DFT results

1. TiHg (P4/mmm), (101) surface, 14.4 Å film: GGA-PBEsol (remark: doubtful) work function Φ 4.51 eV
2. monoclinic CaMg$_{5}$La$_{2}$ (C2/m, #12): HISS average DOS within approximately ±0.4 eV of the Fermi level 0.606 states/eV per atom
3. monoclinic PdBr$_{3}$ (C2/m, #12), atomically thin sheet, 2 ML: rVV10 calculated electronic band gap 0.00 eV
4. tetragonal GdCr$_{2}$Si$_{2}$ (I4/mmm, #139), (100) surface, thickness t = 5.7 Å: PBEsol+DMFT largest local d moment surviving at long times in the paramagnet 3.152 μB, largest equal-time local magnetic moment of any d shell 3.489 μB
5. Rb2KCoH6 (Fm-3m): PET-OMat-S+D3(BJ) (machine-learned potential) lowest optical-branch frequency at the BZ center (negative for an imaginary mode) 85.30 cm⁻¹
6. monoclinic Ca$_{2}$Cu$_{3}$Ga$_{2}$ (C2/m, #12), Zn$_\text{Ga}$ defect, 1/8 substitution: r²SCAN unit-cell parameter a 10.73 Å, unit-cell edge length b 4.021 Å, unit-cell parameter c 6.926 Å, mean distance between the dopant and its 5 nearest neighbours 2.484 Å, relative variation of the volume per atom -0.131 %
7. hexagonal Sc$_{3}$Ir$_{2}$In$_{3}$ (P-62m, #189): r²SCAN unit-cell parameter a 7.451 Å, unit-cell parameter c 3.291 Å, density 9.064 g/cm3, average nearest-neighbor distance ⟨d$_{NN}$⟩ 2.826 Å, shortest interatomic distance 2.769 Å
8. Ba3SrMg8 (R3m), neutral Sr vacancy, 48-atom cell, from the pure elements: MACE-MPA-0 (machine-learned potential) formation energy 1.40 eV
9. cubic WMn$_{2}$Al (Fm-3m, #225), (110) surface, thickness t = 8.3 Å: GGA-PBEsol surface energy 2.91 J/m²
10. monoclinic Y$_{2}$Sc$_{2}$AlN$_{5}$ (C2/m, #12), (110) surface, thickness t = 12.1 Å: r²SCAN+rVV10 ionisation energy 3.08 eV
11. SnPt2S2Se4 (P3m1), neutral S vacancy (next to 3 Sn), 36-atom cell, from the pure elements: rVV10 formation energy 1.43 eV
12. cubic MgNi$_{2}$Al (Fm-3m, #225): GGA-PBEsol mean atomic volume 12.5 Å³/atom